According to N12, a gallium dopant on a titanium site ($\mathrm{Ga_{Ti}}$) in Ruddlesden–Popper Ti$_{2}$Sr$_{3}$O$_{7}$ (I4/mmm) (1 out of 8) (remark: doubtful: the moment doesn't fit the electron count, so bands are partly filled on this k-mesh) has a net spin magnetic moment per cell of 0.794 Bohr magnetons and a highest spin magnetic moment among all atomic sites of 0.091 Bohr magnetons.